DFT results

We ran DFT (r2SCAN) on La1 Ni1 Sb1 (P6₃/mmc) and found that its unscreened Drude plasma energy is 2.21 eV, its minimum unscreened ħω_p over polarizations is 1.35 eV, its lowest bulk plasmon energy is 13.06 eV, its absorptance averaged over the solar spectrum in the opaque limit is 55 %, its daylight transmittance of a 10 nm film is 37 % and its width of the hyperbolic region is 0.11 eV.
When Ru3 Si2 V1 (P4/mmm) is calculated with DFT (r2SCAN), the unscreened Drude plasma energy is 4.35 eV, the minimum unscreened ħω_p over polarizations is 2.27 eV, the absorptance averaged over the solar spectrum in the opaque limit is 47 %, the daylight transmittance of a 10 nm film is 19 %, the width of the hyperbolic region is 0.22 eV and the average interband contribution to Im(ε) in the 800–2500 nm range is 19.
When Ca3 Hg2 In1 (P4/mmm) is calculated with DFT (r2SCAN), the unscreened Drude plasma energy is 5.88 eV, the minimum unscreened ħω_p over polarizations is 5.21 eV, the lowest bulk plasmon energy is 6.91 eV, the Q_LSP (−ε′/ε″) at 633 nm is 1.1, the absorptance averaged over the solar spectrum in the opaque limit is 28 % and the daylight transmittance of a 10 nm film is 45 %.
We ran DFT (r2SCAN) on CeRhGe (Pnma) and found that its unscreened Drude plasma energy is 0.97 eV, its minimum unscreened ħω_p over polarizations is 0.84 eV, its lowest bulk plasmon energy is 14.63 eV, its absorptance averaged over the solar spectrum in the opaque limit is 47 %, its daylight transmittance of a 10 nm film is 24 % and its width of the hyperbolic region is 0.00 eV.
We ran DFT (r2SCAN) on LiIr (P-6m2) and found that its unscreened Drude plasma energy is 7.20 eV, its minimum unscreened ħω_p over polarizations is 0.50 eV, its lowest bulk plasmon energy is 7.85 eV, its absorptance averaged over the solar spectrum in the opaque limit is 41 %, its daylight transmittance of a 10 nm film is 26 % and its width of the hyperbolic region is 1.34 eV.
We ran DFT (r2SCAN) on As2 Ca2 Ni1 (C2/m) and found that its unscreened Drude plasma energy is 2.63 eV, its minimum unscreened ħω_p over polarizations is 1.08 eV, its lowest bulk plasmon energy is 14.61 eV, its absorptance averaged over the solar spectrum in the opaque limit is 59 %, its daylight transmittance of a 10 nm film is 37 % and its width of the hyperbolic region is 0.41 eV.
When Mg1 Rh3 Ta2 (P4/mmm) is calculated with DFT (r2SCAN), the unscreened Drude plasma energy is 4.90 eV, the minimum unscreened ħω_p over polarizations is 4.21 eV, the lowest bulk plasmon energy is 14.11 eV, the Q_LSP (−ε′/ε″) at 633 nm is 0.02, the absorptance averaged over the solar spectrum in the opaque limit is 38 % and the daylight transmittance of a 10 nm film is 22 %.
We ran DFT (r2SCAN) on Eu1 Hg1 (Pm3̄m) and found that its unscreened Drude plasma energy is 4.22 eV, its lowest bulk plasmon energy is 6.41 eV, its Q_LSP (−ε′/ε″) at 633 nm is 0.46, its absorptance averaged over the solar spectrum in the opaque limit is 37 %, its daylight transmittance of a 10 nm film is 34 % and its average interband contribution to Im(ε) in the 800–2500 nm range is 37.
When Au1 Cu2 Pd5 (I4/mmm) is calculated with DFT (r2SCAN), the unscreened Drude plasma energy is 5.88 eV, the minimum unscreened ħω_p over polarizations is 5.74 eV, the Q_LSP (−ε′/ε″) at 633 nm is 0.70, the absorptance averaged over the solar spectrum in the opaque limit is 29 %, the daylight transmittance of a 10 nm film is 26 % and the width of the hyperbolic region is 0.00 eV.
We ran DFT (r2SCAN) on Ca1 In4 La1 Ni2 (Amm2) and found that its unscreened Drude plasma energy is 3.43 eV, its minimum unscreened ħω_p over polarizations is 3.36 eV, its lowest bulk plasmon energy is 12.09 eV, its absorptance averaged over the solar spectrum in the opaque limit is 43 %, its daylight transmittance of a 10 nm film is 23 % and its width of the hyperbolic region is 0.00 eV.
We ran DFT (r2SCAN) on Mo3 Ni1 Ti4 (Pmmm) and found that its unscreened Drude plasma energy is 5.34 eV, its minimum unscreened ħω_p over polarizations is 4.17 eV, its lowest bulk plasmon energy is 11.79 eV, its Q_LSP (−ε′/ε″) at 633 nm is 0.24, its absorptance averaged over the solar spectrum in the opaque limit is 33 % and its daylight transmittance of a 10 nm film is 21 %.
When La2YSnC (P4/mmm) is calculated with DFT (r2SCAN), the unscreened Drude plasma energy is 3.03 eV, the minimum unscreened ħω_p over polarizations is 2.98 eV, the lowest bulk plasmon energy is 12.90 eV, the absorptance averaged over the solar spectrum in the opaque limit is 55 %, the daylight transmittance of a 10 nm film is 32 % and the width of the hyperbolic region is 0.00 eV.
We ran DFT (r2SCAN) on Cu3 Rh3 Se8 (R3̄m) and found that its unscreened Drude plasma energy is 2.27 eV, its minimum unscreened ħω_p over polarizations is 1.90 eV, its lowest bulk plasmon energy is 19.49 eV, its absorptance averaged over the solar spectrum in the opaque limit is 54 %, its daylight transmittance of a 10 nm film is 30 % and its width of the hyperbolic region is 0.00 eV.
When Ir1 La2 Zn5 (Cmcm) is calculated with DFT (r2SCAN), the unscreened Drude plasma energy is 3.15 eV, the minimum unscreened ħω_p over polarizations is 2.45 eV, the lowest bulk plasmon energy is 12.71 eV, the Q_LSP (−ε′/ε″) at 633 nm is 0.48, the absorptance averaged over the solar spectrum in the opaque limit is 33 % and the daylight transmittance of a 10 nm film is 27 %.
When thallium antimonide (C2/m) is calculated with r²SCAN+rVV10, the unscreened Drude plasma energy is 4.06 eV, the minimum unscreened ħω_p over polarizations is 3.06 eV, the lowest bulk plasmon energy is 11.78 eV, the absorptance averaged over the solar spectrum in the opaque limit is 45 %, the daylight transmittance of a 10 nm film is 13 % and the width of the hyperbolic region is 0.00 eV.
When Sr3Zn2In2 (C2/m) is calculated with DFT (r2SCAN), the unscreened Drude plasma energy is 3.28 eV, the minimum unscreened ħω_p over polarizations is 2.06 eV, the lowest bulk plasmon energy is 10.09 eV, the Q_LSP (−ε′/ε″) at 633 nm is 0.84, the absorptance averaged over the solar spectrum in the opaque limit is 38 % and the daylight transmittance of a 10 nm film is 43 %.